First-principles data

* γ-Ti₃O₅ [No. 15], titanium-site silicon (site 1 of 2), 1 in 12: GFN1-xTB (tight binding) D(E) averaged from about 0.4 eV below to about 0.4 eV above E_F 1.290 states/eV per atom
* Mo2 S8 Ta1 Zr1 [No. 187]: GFN1-xTB (tight binding) (remark: doubtful: it relaxed to a cell whose proportions differ from the given one's by over 8%) D(E) averaged from about 0.4 eV below to about 0.4 eV above E_F 0.305 states/eV per atom
* Co8 Nb1 Ti6 V1 [No. 139]: DFT-r2SCAN (remark: doubtful: the run may have ended in a false, metastable or unconverged electronic or spin state) D(E) averaged from about 0.4 eV below to about 0.4 eV above E_F 0.812 states/eV per atom, DOS spin polarization near E_F 17.33 %, largest atomic spin magnetic moment 1.536 μB
* Ge1 Si7 Ti3 V1 [No. 3], neutral vacant titanium site (next to 10 Si), 36-atom cell: r²SCAN+SOC D(E) averaged from about 0.4 eV below to about 0.4 eV above E_F 0.391 states/eV per atom
* Co2 Ni1 Ru3 Ti1 W1 [No. 24]: DFT-r2SCAN D(E) averaged from about 0.4 eV below to about 0.4 eV above E_F 0.926 states/eV per atom, ΔH_mix relative to TiWRu₃Co₃ (P-4m2) and TiWRu₃Ni₃ (P-4m2) -3.198 meV/atom
* La3 N3 Ni2 P2 [No. 139], neutral vacant nitrogen site (next to 1 P), 50-atom cell: r²SCAN+rVV10 D(E) averaged from about 0.4 eV below to about 0.4 eV above E_F 0.281 states/eV per atom
* Bi7 P6 Sb1 Se2 [No. 8]: DFT-PBEsol D(E) averaged from about 0.4 eV below to about 0.4 eV above E_F 0.397 states/eV per atom, ΔH_mix relative to Bi₄P₃Se (Pm) and Sb₄P₃Se (Pm) 2.635 meV/atom
* Au1 Ba1 P1 [No. 194], phosphorus-site tin, 12.5% Sn: DFT-r2SCAN D(E) averaged from about 0.4 eV below to about 0.4 eV above E_F 0.188 states/eV per atom
* Ge2 Sc1 [No. 15], scandium-site hafnium, 1 in 10: DFT-r2SCAN D(E) averaged from about 0.4 eV below to about 0.4 eV above E_F 0.357 states/eV per atom
* TiCu2Al [Fm-3m], Zn substituting for Al, 1 in 8: optB88-vdW D(E) averaged from about 0.4 eV below to about 0.4 eV above E_F 0.439 states/eV per atom
* N5 Sc6 [No. 12]: DFT-HSE06 D(E) averaged from about 0.4 eV below to about 0.4 eV above E_F 0.170 states/eV per atom
* Al3 Pt1 Ta1 Ti1 [No. 38], platinum-site gold, 1 in 6: DFT-PBEsol D(E) averaged from about 0.4 eV below to about 0.4 eV above E_F 0.461 states/eV per atom
* Pd5 S2 [No. 2]: HISS D(E) averaged from about 0.4 eV below to about 0.4 eV above E_F 0.343 states/eV per atom
* Mg14CrGa [P-6m2]: DFT-PBEsol D(E) averaged from about 0.4 eV below to about 0.4 eV above E_F 0.404 states/eV per atom, DOS spin polarization near E_F -9.16 %, largest atomic spin magnetic moment 3.880 μB
* As1 Sn2 Te1 [No. 160], arsenic-site phosphorus, 1 in 7: DFT-PBEsol D(E) averaged from about 0.4 eV below to about 0.4 eV above E_F 0.400 states/eV per atom
* Ag1 Al3 Ti1 [No. 160]: MS-B86bl D(E) averaged from about 0.4 eV below to about 0.4 eV above E_F 0.543 states/eV per atom
* Hg4 Pd1 Zr3 [No. 139]: DFT-r2SCAN D(E) averaged from about 0.4 eV below to about 0.4 eV above E_F 0.862 states/eV per atom, isotropic shear modulus μ (Hill approximation) 33.29 GPa, VRH Young's modulus 90.82 GPa, ν_H 0.364, polycrystalline P-wave velocity 3.619 km s⁻¹, transverse sound velocity v_t of the polycrystalline aggregate 1.673 km s⁻¹
* Mo1 N1 Nb1 [No. 129]: DFT-r2SCAN D(E) averaged from about 0.4 eV below to about 0.4 eV above E_F 0.301 states/eV per atom
* Ti3Si2 [P4/mbm], Mn substituting for Ti (4-fold site), 1 in 18: DFT-HSE06 D(E) averaged from about 0.4 eV below to about 0.4 eV above E_F 0.500 states/eV per atom, DOS spin polarization near E_F 2.93 %, net spin magnetisation per cell 2.321 μB, largest atomic spin magnetic moment 4.106 μB
* C6 Nb1 Ta3 Ti2 [No. 156]: r²SCAN+SOC D(E) averaged from about 0.4 eV below to about 0.4 eV above E_F 0.316 states/eV per atom
* Au3 Pt4 [No. 166], platinum-site palladium (site 1 of 2), 25% Pd: LAK D(E) averaged from about 0.4 eV below to about 0.4 eV above E_F 0.927 states/eV per atom
* Au2CuIn2Sn [P-4m2], Pb substituting for In (4-fold site), 1 in 8: optB86b-vdW D(E) averaged from about 0.4 eV below to about 0.4 eV above E_F 0.380 states/eV per atom
* Co1 Fe5 Mn1 Ni5 [No. 99], iron-site chromium (site 4 of 5), 10% Cr: DFT-r2SCAN (remark: doubtful: the cell isn't fully relaxed) D(E) averaged from about 0.4 eV below to about 0.4 eV above E_F 0.741 states/eV per atom, DOS spin polarization near E_F -39.96 %, net spin magnetisation per cell 43.83 μB, largest atomic spin magnetic moment 3.620 μB
* Ba1 Ca1 Sb1 [No. 129], neutral barium on the calcium site, 24-atom cell: DFT-HSE06 D(E) averaged from about 0.4 eV below to about 0.4 eV above E_F 1.033 states/eV per atom